At the LAK on r²SCAN geometries level, an O atom (bonded to 2 In and 2 Ga; 2.65 Å from the defect) at an O vacancy holding two H (charge 0; as two H on metals; the missing O was bonded to 2 In and 2 Ga; nearest metals Ga at 1.8 Å, In at 2.1 Å, Ga at 2.4 Å, In at 2.5 Å and In at 3.6 Å) in amorphous phase of InGaZnO4 (270 K/ps quench) (remark: such values missed their lab check; a learned potential made the glass) shows a ¹⁷O quadrupole coupling C_Q (eQV_zz/h) of 4.24 MHz.